DFT results

r2SCAN meta-GGA gives the (311) facet of CuNiVMg₃ in F-43m, No. 216 a surface energy of 1.41 J/m2.

r2SCAN+rVV10 gives the (10-5) facet of Tl₃In₂O₁₀H₅ in Pm, No. 6 a surface energy of 0.93 J/m2.